Simulation summary

| Compound | Functional | Remark | Reaction energy (each species adsorbed separately) [eV] |
|---|---|---|---|
| CH₂CHCCH₂O* → CHCHCCH₂O* + H* on Ru(101̄5) | RPBE//rev-vdW-DF2 | not checked against measurements | -0.28 |